compound & symmetry & theory & remark & energy of mixing from Ni2GeSi and Ir2GeSi in the Pmm2 structure [meV/atom] \\
\hline
IrNiGeSi & No. 25 & DFT-PBE & doubtful: the cell and its end members may not have kept one structure & -34.76 \\